DFT results

| formula | space group | functional | result |
|---|---|---|---|
| Ti₄AuSnN₂ | P6̄m2 | DFT (r2SCAN) | electrons per atom (filled shells, Ti 3d) 2.8; band centre from the Fermi level (filled shells, Ti 3d) -2.69 eV; electrons per atom (filled shells, Au 5d) 9.6; band centre from the Fermi level (filled shells, Au 5d) -4.86 eV; electrons per atom (filled shells, Sn 5s) 1.4; band centre from the Fermi level (filled shells, Sn 5s) -8.25 eV |
| calcioaravaipaite (Ca₂PbAlF₉) | - | r²SCAN+rVV10 | electrons per atom (filled shells, F 2p) 5.7; band centre from the valence band top (filled shells, F 2p) -2.26 eV |
| Li₂TlAlO₄ | I4̄2m | DFT (r2SCAN) | electrons per atom (filled shells, O 2p) 5.1; band centre from the valence band top (filled shells, O 2p) -1.48 eV |
| ScIr₆Si₄ | P6̄m2 | DFT (r2SCAN) | electrons per atom (filled shells, Sc 3d) 1.8; band centre from the Fermi level (filled shells, Sc 3d) -2.71 eV; electrons per atom (filled shells, Ir 5d) 8.1; band centre from the Fermi level (filled shells, Ir 5d) -3.63 eV; electrons per atom (filled shells, Si 3p) 2.8; band centre from the Fermi level (filled shells, Si 3p) -5.10 eV |
| Ag2CuSb | P4/mmm | DFT (r2SCAN) | electrons per atom (filled shells, Ag 4d) 9.8; band centre from the Fermi level (filled shells, Ag 4d) -5.15 eV; electrons per atom (filled shells, Cu 3d) 9.8; band centre from the Fermi level (filled shells, Cu 3d) -2.80 eV; electrons per atom (filled shells, Sb 5s) 1.8; band centre from the Fermi level (filled shells, Sb 5s) -9.62 eV |
| La₃RhGa₃Ge₂ | P6̄2m | DFT (r2SCAN) | electrons per atom (filled shells, Ge 4p) 2.7; band centre from the Fermi level (filled shells, Ge 4p) -2.17 eV |
| LaTaON₂ | P1 | DFT (r2SCAN) | electrons per atom (filled shells, La 5d) 1.2; band centre from the valence band top (filled shells, La 5d) -2.98 eV; electrons per atom (filled shells, La 4f) 0.2; band centre from the valence band top (filled shells, La 4f) -1.90 eV; electrons per atom (filled shells, Ta 5d) 2.5; band centre from the valence band top (filled shells, Ta 5d) -3.62 eV |
| GeAs | R3̄m | r²SCAN+rVV10 | electrons per atom (filled shells, Ge 4s) 1.3; band centre from the Fermi level (filled shells, Ge 4s) -9.82 eV; electrons per atom (filled shells, Ge 4p) 2.5; electrons per atom (filled shells, As 4s) 1.7; band centre from the Fermi level (filled shells, As 4s) -11.08 eV; electrons per atom (filled shells, As 4p) 3.4 |
| ScAg6Si2 | P4/mmm | DFT (r2SCAN) | electrons per atom (filled shells, Sc 3d) 1.9; band centre from the Fermi level (filled shells, Sc 3d) -1.99 eV; electrons per atom (filled shells, Ag 4d) 9.8; band centre from the Fermi level (filled shells, Ag 4d) -5.13 eV; electrons per atom (filled shells, Si 3p) 3.3; band centre from the Fermi level (filled shells, Si 3p) -3.81 eV |
| Rb(NH₃)₂I | C2/c | r²SCAN+rVV10 | electrons per atom (filled shells, I 5p) 5.7; band centre from the valence band top (filled shells, I 5p) -0.35 eV |
| Ti₂In₂C | R3̄m | DFT (r2SCAN) | electrons per atom (filled shells, Ti 3d) 2.8; band centre from the Fermi level (filled shells, Ti 3d) -2.25 eV; electrons per atom (filled shells, In 5s) 1.2; band centre from the Fermi level (filled shells, In 5s) -5.31 eV; electrons per atom (filled shells, In 5p) 2.1; band centre from the Fermi level (filled shells, In 5p) -2.99 eV |
| Ra2PuN3 | Cmcm | DFT (r2SCAN) | electrons per atom (filled shells, Pu 6d) 2.2; band centre from the valence band top (filled shells, Pu 6d) -2.96 eV; electrons per atom (filled shells, Pu 5f) 5.2; band centre from the valence band top (filled shells, Pu 5f) -1.59 eV; electrons per atom (filled shells, N 2p) 4.0; band centre from the valence band top (filled shells, N 2p) -2.48 eV |
| Li₂BaCu₂P₂ | R3̄m | DFT (r2SCAN) | electrons per atom (filled shells, Ba 5p) 6.0; band centre from the Fermi level (filled shells, Ba 5p) -13.84 eV; electrons per atom (filled shells, Cu 3d) 9.8; band centre from the Fermi level (filled shells, Cu 3d) -3.15 eV; electrons per atom (filled shells, P 3p) 4.7; band centre from the Fermi level (filled shells, P 3p) -3.11 eV |
| Na₂(UO₂)₃(P₂O₇)₂ | P1̄ | DFT (r2SCAN) | electrons per atom (filled shells, U 6d) 1.7; band centre from the valence band top (filled shells, U 6d) -3.32 eV; electrons per atom (filled shells, U 5f) 2.6; band centre from the valence band top (filled shells, U 5f) -1.62 eV; electrons per atom (filled shells, P 3p) 1.1; band centre from the valence band top (filled shells, P 3p) -5.26 eV |
| BaMn₂O₃ | Immm | r²SCAN+U | electrons per atom (filled shells, Ba 5p) 5.9; band centre from the valence band top (filled shells, Ba 5p) -12.38 eV; electrons per atom (filled shells, Mn 3d) 5.2; band centre from the valence band top (filled shells, Mn 3d) -2.81 eV; electrons per atom (filled shells, O 2p) 5.3; band centre from the valence band top (filled shells, O 2p) -3.35 eV |
| Nb10Ga6N | P-31m | DFT (r2SCAN) | electrons per atom (filled shells, N 2p) 4.0; band centre from the Fermi level (filled shells, N 2p) -5.55 eV |
| LaAg₃Ga₂ | Cmmm | DFT (r2SCAN) | electrons per atom (filled shells, La 5d) 2.2; band centre from the Fermi level (filled shells, La 5d) -2.25 eV; electrons per atom (filled shells, La 4f) 0.1; band centre from the Fermi level (filled shells, La 4f) -2.01 eV; electrons per atom (filled shells, Ag 4d) 9.7; band centre from the Fermi level (filled shells, Ag 4d) -5.31 eV |
| Tl2SnTe5 | I4/mcm | r²SCAN+rVV10 | electrons per atom (filled shells, Te 5s) 1.8; band centre from the Fermi level (filled shells, Te 5s) -11.24 eV; electrons per atom (filled shells, Te 5p) 4.2; band centre from the Fermi level (filled shells, Te 5p) -2.78 eV |
| CrZn4 | I4/m | DFT (r2SCAN) | electrons per atom (filled shells, Cr 3d) 5.3; band centre from the Fermi level (filled shells, Cr 3d) -2.04 eV; electrons per atom (filled shells, Zn 3d) 10; band centre from the Fermi level (filled shells, Zn 3d) -7.76 eV |
| Li₃AgTh₂Te₆ | C2/m | r²SCAN+rVV10 | electrons per atom (filled shells, Ag 4d) 9.9; band centre from the valence band top (filled shells, Ag 4d) -3.44 eV; electrons per atom (filled shells, Th 6d) 2.4; electrons per atom (filled shells, Th 5f) 0.6; band centre from the valence band top (filled shells, Th 5f) -1.30 eV; electrons per atom (filled shells, Te 5s) 1.7 |
| Rb₃K₂TlF₆ | C2/m | DFT (r2SCAN) | electrons per atom (filled shells, Tl 6p) 0.5; band centre from the valence band top (filled shells, Tl 6p) -2.46 eV; electrons per atom (filled shells, F 2p) 5.8; band centre from the valence band top (filled shells, F 2p) -1.88 eV |
| SrNi₄Ga₆ | P6̄m2 | DFT (r2SCAN) | electrons per atom (filled shells, Ni 3d) 8.9; band centre from the Fermi level (filled shells, Ni 3d) -1.96 eV; electrons per atom (filled shells, Ga 4s) 1.2; band centre from the Fermi level (filled shells, Ga 4s) -6.48 eV; electrons per atom (filled shells, Ga 4p) 2.3; band centre from the Fermi level (filled shells, Ga 4p) -3.75 eV |
| Sb₃O₄F | Cc | r²SCAN+rVV10 | electrons per atom (filled shells, F 2p) 5.6; band centre from the valence band top (filled shells, F 2p) -3.79 eV |
| Rb₃Ce₂MgSe₆ | C2/m | r²SCAN+rVV10 | electrons per atom (filled shells, Rb 4p) 6.0; band centre from the Fermi level (filled shells, Rb 4p) -11.14 eV; electrons per atom (filled shells, Ce 5d) 2.0; electrons per atom (filled shells, Ce 4f) 1.1; band centre from the Fermi level (filled shells, Ce 4f) -0.70 eV; electrons per atom (filled shells, Se 4p) 4.9 |